First-principles data

Q: What does r²SCAN+rVV10 give for Sr5CaTe6 [C2/m, no. 12] (at 300 K)?
A: The phonon frequency below which 50% of the heat is carried for a grain size of 100 nm is 61 1/cm and the phonon frequency below which 90% of the heat is carried for a grain size of 100 nm is 93 1/cm.

Task: estimate the r2SCAN result for MgZrIrIn [F-43m] (at 600 K).
Answer: phonon frequency below which 50% of the heat is carried for a grain size of 100 nm 65 1/cm and phonon frequency below which 90% of the heat is carried for a grain size of 100 nm 129 1/cm

Q: What does r²SCAN+U give for heterosite iron(III) phosphate (at 300 K)?
A: The phonon frequency below which 50% of the heat is carried for a grain size of 100 nm is 91 1/cm and the phonon frequency below which 90% of the heat is carried for a grain size of 100 nm is 212 1/cm.

Q: What does r²SCAN+U give for spinel zinc chromite (at 300 K)?
A: The phonon frequency below which 50% of the heat is carried for a grain size of 100 nm is 120 1/cm and the phonon frequency below which 90% of the heat is carried for a grain size of 100 nm is 276 1/cm.

Q: What does r²SCAN+rVV10 give for CsRbWS4 [P2_1/m, no. 11] (at 300 K)?
A: The phonon frequency below which 50% of the heat is carried for a grain size of 100 nm is 26 1/cm and the phonon frequency below which 90% of the heat is carried for a grain size of 100 nm is 59 1/cm.

Q: What does r2SCAN give for barium dititanate (BaTi2O5) [Pnma, no. 62] (at 600 K)?
A: The phonon frequency below which 50% of the heat is carried for a grain size of 100 nm is 81 1/cm and the phonon frequency below which 90% of the heat is carried for a grain size of 100 nm is 531 1/cm.

Task: estimate the r²SCAN+rVV10 result for Mg2Ga2Se4S [P-3m1, no. 164] (at 300 K).
Answer: phonon frequency below which 50% of the heat is carried for a grain size of 100 nm 68 1/cm and phonon frequency below which 90% of the heat is carried for a grain size of 100 nm 118 1/cm

Q: What does r²SCAN+rVV10 give for AlBS3 [Cmc2_1, no. 36] (at 600 K)?
A: The phonon frequency below which 50% of the heat is carried for a grain size of 100 nm is 114 1/cm and the phonon frequency below which 90% of the heat is carried for a grain size of 100 nm is 255 1/cm.